According to rSCAN, the (112̄0) facet of ordered In₀.₅Al₀.₅Sb [P3m1] (t_film = 6.7 Å) has a valence band maximum below the vacuum level of 5.24 eV. According to PBEsol, the (110) surface of diamond cubic Si [Fd-3m] (7.7 Å film, hydrogen-capped) has a valence band maximum below the vacuum level of 4.75 eV. At the PW91 level, the (110) facet of stishovite (silica) [P4₂/mnm] (t_film = 12.0 Å) shows a valence band maximum below the vacuum level of 8.05 eV. Measurements on SiO2 (amorphous) find an ionisation energy of 9.4 eV. According to PBE, the (112̄0) facet of ordered Cd₀.₅Hg₀.₅Te [P3m1] (t_film = 4.7 Å) has a valence band maximum below the vacuum level of 5.40 eV. At the PBE level, the (101̄0) facet of potassium aluminum molybdate [P3̄m1] (t_film = 4.9 Å) shows a valence band maximum below the vacuum level of 6.32 eV. At the LDA level, a sheet of MoS2 shows a valence band maximum below the vacuum level of 6.17 eV. According to PBE, the (010) surface of SnSi3 [Fmm2] (14.4 Å film, hydrogen-capped) has a valence band maximum below the vacuum level of 4.36 eV. At the PW91 level, the (100) facet of In₂AlP₃ [I4̄m2] (t_film = 6.1 Å) shows a valence band maximum below the vacuum level of 5.18 eV. According to HSE06, the (010) facet of SnSi₂Ge₃ [Imm2] (hydrogen-terminated film, 18.2 Å thick) has a valence band maximum below the vacuum level of 4.45 eV. According to PBE+D3(BJ), the (001) facet of rock-salt lithium chloride [Fm3̄m] (t_film = 7.6 Å) has a valence band maximum below the vacuum level of 6.94 eV. According to r²SCAN+rVV10, a sheet of 1T-SnSe2 [P-3m1] (5 layers) has a valence band maximum below the vacuum level of 6.15 eV. At the PBEsol level, the (110) facet of lead metastannate [Cmcm] (t_film = 12.4 Å) shows a valence band maximum below the vacuum level of 5.59 eV.